First-principles data

Formula  Space group  Case  Method  Result
LiSbO$_{3}$ (lithium metaantimonate)  #161  spin polarization neglected  r²SCAN+rVV10  density 5.79 g cm⁻³; cohesive energy E$_{c}$ 4.49 eV per atom
Zn$_{5}$TeSe$_{4}$  #119  -  r²SCAN+rVV10  density 5.44 g cm⁻³; energy above the convex hull of competing phases 14 meV atom⁻¹; cohesive energy E$_{c}$ 2.93 eV per atom